Compound; Space group; Case; observed; Functional; net magnetization [μB/atom]
MnFePd3Co3; P2/m; +4.5% biaxial strain in the (010) plane; -; AM05; 1.6
VZrSe4; -; free-standing 2D crystal, biaxial in-plane strain ε = +3.6%; -; revPBE; 0.2
MnTe; P6_3/mmc; under biaxial strain of +2% in the (0001) plane, other dimensions fixed; -; r2SCAN; 0.0
Fe2AsO5; I41/amd; on the lattice of Fe2PO5; -; PBEsol; 0.0
bcc Fe; -; -; saturation moment per atom = 2.22 μB (bulk); LDA; 2.0
MnZnTe3O8; C2; -; -; PBE+U; 0.0
LaCo6Ni6B6; R-3m; -; -; PBE; 0.1
MnIn2TiO6; P-6m2; -3% uniaxial strain along [11-20]; -; LDA; 0.4
Nb6Ni16Ge6Si; Fm-3m; -; -; PBE; 0.0
NaMnF3; Pnma; -; -; PBE+U; 0.0
ZnCNi3; Pm-3m; fixed MgCNi3 cell; -; r2SCAN; 0.1
Mn3Fe3Sn2; P-6m2; -; -; PBE; 1.5